DFT results

Compound, Symmetry, Theory, Remark, Highest zone-center phonon frequency [cm-1]
GeRu4Si3, "R3, #146", PBEsol, without LO-TO splitting, 437